Task: estimate the DFT-r2SCAN result for substitutional vanadium on the Ti site in trigonal Hf2TiSiC4 (space group P3m1) (1 out of 4).
Answer: lattice constant a 3.394 Å, lattice constant c 10.97 Å, mean distance from the doped site to its 4 nearest neighbours 1.937 Å and change in volume per atom -0.993 %